Simulation summary

Compound & Symmetry & Case & Theory & Near-Fermi-level density of states (DOS, window half-width ≈ 0.4 eV) [states/eV per atom] \\
\hline
orthorhombic PdPtSe₄ & #29 & 2/2 SL & r2SCAN & 0.611 \\
cubic Laves phase TaCr₂ & - & - & MS2 & 0.954 \\